DFT results

| crystal | space group | theory | E_f [eV/atom] |
|---|---|---|---|
| rubidium titanium antimonide Rb2TiSb2 | Ibam | PET-OMat-S (machine-learned potential) | -0.4 |